- L12 Fe3Pt [Pm-3m], +1.5% biaxial strain in the (111) plane: HSE electronic density of states near the Fermi level (within about 0.2 eV) 0.254 states/eV per atom, spin polarization ratio near the Fermi energy -34.56 %, largest local spin magnetic moment μ_spin 3.274 Bohr magnetons; vs experiment: unstrained Fe3Pt (Cu3Au type, Pm-3m): ordered moment 2.7 μB (for Fe, 4.2 K, atomically ordered)
- HgCaSrGe [I-4m2]: GGA-PBEsol max. Γ phonon freq. (computed cell) 174.2 cm^-1, ΔE_mix vs. Fm-3m Sr2HgGe and Fm-3m Ca2HgGe 10.21 meV per atom